First-principles data

At the r2SCAN+SOC level, NbZr3C4 (Cmmm) shows a density of electronic states g(E) within roughly 0.4 eV on either side of the Fermi level of 0.231 states/eV per atom. At the DFT-r2SCAN level, RhCuLi2O4 (P2/m) shows a density of electronic states g(E) within roughly 0.4 eV on either side of the Fermi level of 0.341 states/eV per atom, a near-EF spin polarization of -8.91 % and a maximum local spin moment of 0.434 μB. At the OFR2 level, Sc2Sn3Bi (I41/amd) shows a density of electronic states g(E) within roughly 0.4 eV on either side of the Fermi level of 0.475 states/eV per atom. At the HISS level, ordered FeGa0.5Al0.5 (Fm-3m) (remark: doubtful: the run may have ended in a false, metastable or unconverged electronic or spin state) shows a density of electronic states g(E) within roughly 0.4 eV on either side of the Fermi level of 0.631 states/eV per atom, a near-EF spin polarization of -77.49 % and a maximum local spin moment of 2.818 μB. At the DFT-PBEsol level, CuNpCsS3 (Cmcm) shows a density of electronic states g(E) within roughly 0.4 eV on either side of the Fermi level of 0.991 states/eV per atom, a near-EF spin polarization of 99.99 % and a maximum local spin moment of 2.917 μB. At the DFT (LDA) level, a neutral copper-on-aluminum antisite in AlCu2Pt (C2/m) (36-atom cell) shows a density of electronic states g(E) within roughly 0.4 eV on either side of the Fermi level of 0.308 states/eV per atom. At the r2SCAN+D3(BJ) level, Ru3W3NbTa5 (Pm) (remark: doubtful: the average over energy may be far from the value at the Fermi level itself, and can even change the other way) shows a density of electronic states g(E) within roughly 0.4 eV on either side of the Fermi level of 0.403 states/eV per atom. According to r2SCAN+SOC, Ag5Au6Ge (Immm) has a density of electronic states g(E) within roughly 0.4 eV on either side of the Fermi level of 0.293 states/eV per atom.